Computed values

Compound  Symmetry  System  Theory  Result
ZrTiF6  Fm-3m  -  r2SCAN  density 3.03 g/cm³; cohesive energy 5.66 eV/atom
BaB3O5Cl  P-421m  -  HSE06  calculated band gap 5.4 eV
Cs2TlLuF6  P21/c  -  HSE06  calculated band gap 6.3 eV
RbKMnBr5  Pmmm  -  r²SCAN+U  magnetic moment 0.0 μB/atom
Ba2SrMoO6  Fm-3m  -  PBE  magnetic moment 0.0 μB/atom
AsF5  P63/mmc  -  r²SCAN+rVV10  density 3.43 g/cm³; energy above competing phases -224 meV/atom; cohesive energy 3.50 eV/atom
TiBF  Cmcm  -  PBE  density 4.49 g/cm³; energy above competing phases 337 meV/atom; cohesive energy 5.92 eV/atom; states at Fermi level 0.27 per eV per atom
TlCuTiF7  P-1  -  r²SCAN+U  largest atomic moment 0.71 μB; magnetisation 0.00 T; lead of parallel spins over the best other order -132 meV per magnetic atom
Na2Sn2Sb  P-1  -  r2SCAN  calculated band gap 0.0 eV
Li8Al  R-3  -  PBE  density 0.83 g/cm³; energy above competing phases 10 meV/atom; cohesive energy 1.86 eV/atom; states at Fermi level 0.43 per eV per atom
DyRh3PdPb  R3m  -  r2SCAN  density 12.37 g/cm³; energy above competing phases 72 meV/atom; states at Fermi level 0.54 per eV per atom
VTcI6  Cc  -  r²SCAN+rVV10  volume 36 Å³/atom
SrTi2O4  Cmcm  -  r2SCAN  density 5.14 g/cm³; cohesive energy 6.37 eV/atom
V2AlB6  P6/mmm  -  PBE  volume 8 Å³/atom
TlAlSi2S6  P1  -  HSE06  calculated least direct gap 4.20 eV
MnV2N3  P-62m  ISPIN = 1  r2SCAN  volume 8 Å³/atom